When KUS$_3$ in Pm$\bar{3}$m is calculated with r2SCAN+rVV10, the total magnetic moment per atom is 0.00 μ_B/atom.
When Tl2U2SnTe6 in C2/m is calculated with r2SCAN+rVV10, the total magnetic moment per atom is 0.36 μ_B/atom.
When TiW in Cmmm is calculated with DFT-r2SCAN, the total magnetic moment per atom is 0.00 μ_B/atom.
We ran DFT-r2SCAN on MgTi$_2$Pt$_3$ in P4/mmm and found that its total magnetic moment per atom is 0.00 μ_B/atom.